Simulation summary

Task: estimate the HSE03 result for the ScRhAs(10$\bar{1}$0) surface (space group P$\bar{6}$2m, #189) (film thickness 17.0 Å).
Answer: work function 3.52 eV

Task: estimate the DFT-r2SCAN result for Y$_2$CS (space group P6$_3$/mmc, #194).
Answer: average electron effective mass 0.25 m₀